DFT results

At the r2SCAN meta-GGA level, a (110) surface slab of MoIr (≈10-Å-thick layer, film plane {100} in the underlying cubic frame, outermost Ir exchanged for Co) (remark: doubtful) shows a work function of 4.19 eV. At the r2SCAN+D3(BJ) level, rhombohedral GaAl$_3$P$_3$Bi (R3m, rhombohedral) shows a volume of 22.7 Å³ per atom. According to DFT-LDA, Ge substituting for Sb (site 3 of 4) in Na3InSb2 (P21/c) (1 in 16) has a calculated gap between filled and empty levels of 0.000 eV. At the r2SCAN meta-GGA level, rhombohedral Sr$_7$CaRu$_4$Ga$_4$ (R3m, rhombohedral) shows a volume of 32.5 Å³ per atom. At the mTASK level, Al2SbAs (Cmmm) shows a calculated band gap of 2.34 eV. At the HSE06 hybrid DFT level, a Mn dopant on a Mo site (Mn$_\text{Mo}$) in trigonal TiTa$_2$Mo$_6$ (P$\bar{3}$1m, trigonal) (sublattice concentration 1/18) shows a substitution energy of 2.23 eV. At the DSH level, a Sc dopant on a Zn site (Sc$_\text{Zn}$) (site 2 of 3) in 6H-ZnS (sublattice concentration 1/18) shows a net spin moment of the cell of 1 μB. According to SevenNet-0 (machine-learned potential), rhombohedral La$_2$CoMnO$_6$ has a shear modulus (Hill average) of 45.34 GPa, a Young's modulus (Hill average) of 121.2 GPa, an elastic constant C11 of 196.9 GPa, an elastic constant C12 of 107.5 GPa, an elastic constant C13 of 79.11 GPa and an elastic constant C33 of 193.4 GPa. At the r2SCAN+rVV10 level, the (100) monoclinic MgSnFeF$_6$ surface (C2, monoclinic) (7.9-Å-thick slab) (remark: doubtful: it includes the strain energy of another functional's geometry) shows a surface energy of 0.52 J/m². According to SevenNet-l3i5 (machine-learned potential), hexagonal Nb$_3$Hf$_3$GeSi$_2$ (P$\bar{6}$2m, hexagonal) has a formation energy of -0.50 eV per atom. At the PET-OMat-S (machine-learned potential) level, the neutral Si vacancy (V$_\text{Si}$) (9-fold site) in tetragonal Ce$_5$Si$_3$ (I4/mcm, tetragonal) (Ce-rich environment, 32 atoms per supercell) shows a formation energy of 0.77 eV. According to r2SCAN+SOC, a 2D sheet of hexagonal VSe$_2$ (P$\bar{6}$m2, hexagonal) (1L) has a largest spin moment on one atom of 1.122 μB and a largest orbital moment on one atom, in size of 0.009 μB. According to SCAN+rVV10, the (101) surface of Au4Al (I4/m) (11.6 Å film) has a work function of 5.10 eV. At the HSE06 hybrid DFT level, LiSrBi (Pnma) shows a lattice constant a of 8.180 Å, a lattice constant b of 4.907 Å, a lattice constant c of 8.631 Å, a density of 5.820 g/cm³, a mean distance to the nearest neighbour of 3.058 Å and a shortest distance between two atoms of 2.904 Å. According to BEEF-vdW, rhombohedral MoRuCoSi$_3$ (R3m, rhombohedral) has a density of states within about 0.4 eV of the Fermi level of 0.373 states/eV per atom. At the DFT (PBEsol) level, tetragonal CrCo$_2$Ni$_9$ (P4/mmm, tetragonal) shows a lattice constant a of 3.469 Å and a lattice constant c of 10.45 Å. At the r2SCAN meta-GGA level, V3Ir (Fm-3m) shows a lattice constant a of 5.967 Å. According to AM05, the (100) surface of Sc2Zn2Al (P4/mbm) (10.1 Å film) (remark: doubtful) has a density of states within about 0.2 eV of the Fermi level of 0.875 states/eV per atom. According to DFT (PBEsol), orthorhombic BaInP (Pnma, orthorhombic) has a density of states within about 0.4 eV of the Fermi level of 0.209 states/eV per atom. At the r2SCAN+D3(BJ)-ATM level, a Te dopant on a Zn site (Te$_\text{Zn}$) in chalcopyrite-type ZnSnP$_2$ (10% Te substitution) shows a calculated widest gap near the Fermi level of 0.764 eV and a calculated gap between filled and empty levels of 0.764 eV. As measured, undoped ZnSnP2 (I-42d) has a band gap of 1.66 eV (298 K, direct). According to PET-OMat-S (machine-learned potential), monoclinic V$_9$MoW (Cm, monoclinic) has a transverse speed of sound in a polycrystal of 1.785 km/s and an elastic Debye temperature of 251.5 K. At the HSE06+D3(BJ) level, the neutral Se vacancy (Vac$_\text{Se}$) (next to 1 Hf and 2 V) in monoclinic HfVS$_2$Se$_2$ (Cm, monoclinic) (supercell of 36 atoms) shows a net spin moment of the cell of 8.006 μB and a largest spin moment on one atom of 1.687 μB. At the DFT (PBEsol) level, the neutral Pd vacancy (V$_\text{Pd}$) (4-fold site) in tetragonal La$_2$Pd$_3$TiGe$_4$ (P$\bar{4}$m2, tetragonal) (30-atom cell, chemical potentials of the pure elements) shows a formation energy of 2.88 eV. At the HISS level, the (110) tetragonal FePt$_4$Pd surface (P4/mmm, tetragonal) (3.9-Å-thick slab) shows a calculated band gap of 0.00 eV. According to PBEsol+D3, the (100) tetragonal Cs$_2$SnCl$_3$Br surface (I4mm, tetragonal) (13.7-Å-thick slab) has an ionization potential of 4.31 eV. At the HSE06 hybrid DFT level, the (11$\bar{2}$0) hexagonal LaIrGe surface (P6$_3$/mmc, hexagonal) (4.3-Å-thick slab) shows a calculated band gap of 0.00 eV. In the lab, bulk LaIrGe (tI12 (LaPtSi), I41md) shows a band gap of 0 eV (a metal, no gap). According to rMS-RPBEl, Zr substituting for Y in YInGeS4 (P21) (1 in 4) has a net spin moment of the cell of 0.997 μB and a largest spin moment on one atom of 0.524 μB. At the HSE06 hybrid DFT level, neutral antisite S on the Pd sublattice (S$_\text{Pd}$) in orthorhombic PdSnS (Pca2$_1$, orthorhombic) (supercell of 24 atoms) shows a calculated widest gap near the Fermi level of 0.429 eV and a calculated gap between filled and empty levels of 0.429 eV. According to WC, the neutral Te vacancy (V$_\text{Te}$) (site 9 of 10) in triclinic MgCdZn$_8$Te$_{10}$ (P1, triclinic) (40-atom cell, chemical potentials of the pure elements) (remark: doubtful: it includes the strain energy of another functional's geometry) has a formation energy of 3.66 eV. At the SevenNet-l3i5 (machine-learned potential) level, monoclinic HfTiN (C2/m, monoclinic) shows a volume of 14.2 Å³ per atom. At the vdW-DF-C09 level, a Nb dopant on a W site (Nb$_\text{W}$) in orthorhombic CrWN$_2$ (Pmm2, orthorhombic) (-1.6% biaxial strain in the (001) plane ({10-10} of the parent hexagonal lattice), 25% Nb doping) shows a density of states within about 0.4 eV of the Fermi level of 0.560 states/eV per atom. According to HSE06 hybrid DFT, orthorhombic MoPtPd (Imm2, orthorhombic) (remark: doubtful: it includes the strain energy of another functional's geometry) has a formation energy of -0.29 eV per atom.